Simulation summary

[r2SCAN] Hf2CoNi6, (001) film, ~12 Å thick, indexed on the ordered crystal's axes, outermost Ni replaced by Pd: density of states within about 0.2 eV of the Fermi level = 0.777 states/eV per atom, spin polarisation near the Fermi level = -24.15 %, largest spin moment on one atom = 1.452 μB
[r2SCAN] (11-20) Co3PdNi surface (space group R3m), 6.4 Å thick film: density of states within about 0.2 eV of the Fermi level = 0.840 states/eV per atom, spin polarisation near the Fermi level = -62.90 %, largest spin moment on one atom = 2.087 μB